DFT results

We ran r²SCAN on Re<sub>Ta</sub> in orthorhombic Ta<sub>3</sub>N<sub>5</sub> (Cmcm, No. 63) (Wyckoff position 8f, coordinated by 6 N at 2.09 Å on average) and found that its rhenium Bader net charge at a total defect charge of +2 is 2.50 e, its rhenium Bader net charge at a total defect charge of +1 is 2.35 e and its rhenium Bader net charge at a total defect charge of 0 is 2.17 e.